Simulation summary

We ran r2SCAN on tetragonal ordered Ni3Ge0.75Si0.25 (P4/mmm) and found that its shear modulus is 100 GPa, its modulus of elasticity is 261 GPa, its Poisson's coefficient ν is 0.30, its ρ is 9.08 g/cc, its hydrostatic bulk modulus is 221 GPa and its A_U is 0.42. When monoclinic AgAl2O6P (C2/c) is calculated with r2SCAN, the electron effective mass at 2° from c* is 0.47 m_0, the electron effective mass along the b axis is 0.53 m_0 and the effective mass of electrons at an angle of 2° to the crystallographic a axis is 0.61 m_0. When monoclinic C4H10Bi (P21/c) is calculated with r2SCAN+rVV10, the average QTAIM charge of C is -0.15 e, the average QTAIM charge of Bi is 0.58 e and the average QTAIM charge of H is 0.00 e. We ran r2SCAN on monoclinic V2NaAsO8 (C2/m) and found that its m*_h,b is 1.4 m_0, its hole mass along an axis tilted 20° from [101] is 1.7 m_0 and its hole mass along an axis tilted 8° from [10−1] is 33 m_0. When tetragonal ZnAg2Br4 (I-42m) is calculated with r2SCAN+rVV10 shifted to the HSE06 gap, the RI (long-wavelength limit) is 1.92, the optical dielectric constant is 3.70, the refractive index at 589 nm is 1.98, the birefringence Δn at long wavelengths is 0.015, the optical anisotropy Δn (589 nm) is 0.016 and the Abbe value is 22. We ran r2SCAN on tetragonal ordered Hf0.5Ti1.5Ru (P4/mmm) and found that its heat of formation is -0.53 eV atom⁻¹. When rhombohedral Ga3Y8Se4S (R-3m) is calculated with r2SCAN, the minimum yttrium–gallium bond distance d_min is 2.86 Å, the minimum yttrium–sulfur bond distance d_min is 2.86 Å and the minimum yttrium–selenium bond distance d_min is 2.91 Å. We ran r2SCAN+U on orthorhombic TiKF4 (Pnma) and found that its magnetic moment per atom is 0.00 μB/atom. When tetragonal Al3Rh2V (P4/mmm) is calculated with r2SCAN, the 3d-projected local density of states at the Fermi level per eV per vanadium atom is 1.59, the 4d-projected local density of states at the Fermi level per eV per rhodium atom is 0.29 and the 3p-projected local density of states at the Fermi level per eV per aluminum atom is 0.20. When orthorhombic K5SbO4F2 (Amm2) is calculated with r2SCAN, the minimum antimony–oxygen bond distance d_min is 1.89 Å and the minimum potassium–fluorine bond distance d_min is 2.57 Å. When rhombohedral SnHf2P (R3m) is calculated with r2SCAN, the main component V_zz of the EFG tensor at Sn is -22.8 ×10²¹ V/m², the electric field gradient asymmetry η at the tin nucleus is 0.00, the main component V_zz of the EFG tensor at P is 0.44 ×10²¹ V/m² and the electric field gradient asymmetry η at the phosphorus nucleus is 0.00. When La2In3Si (Pmm2) is calculated with r2SCAN, the La 5d orbital occupancy per atom is 2.1, the La 5d-band center vs. E_F (occupied states) is -1.80 eV, the La 4f orbital occupancy per atom is 0.1, the La 4f-band center vs. E_F (occupied states) is -1.52 eV, the In 5s orbital occupancy per atom is 1.0 and the In 5s-band center vs. E_F (occupied states) is -6.41 eV. When Li3TlPa2Se6 (C2/m) is calculated with r2SCAN+rVV10, the heat of formation is -1.35 eV atom⁻¹. We ran r2SCAN on V2WRh9 (R-3m) and found that its heat of formation is -0.38 eV atom⁻¹. When Sr2Ir4Ga3Sn (P-4m2) is calculated with r2SCAN, the average volume of strontium atoms by Bader partitioning is 17.5 Å3, the average volume of iridium atoms by Bader partitioning is 25.3 Å3, the average volume of gallium atoms by Bader partitioning is 14.4 Å3 and the average volume of tin atoms by Bader partitioning is 18.9 Å3. We ran r2SCAN on rhombohedral ZnPdNiLa (R3m) and found that its minimum nickel–zinc bond distance d_min is 2.50 Å, its minimum palladium–zinc bond distance d_min is 2.57 Å and its minimum lanthanum–nickel bond distance d_min is 2.92 Å.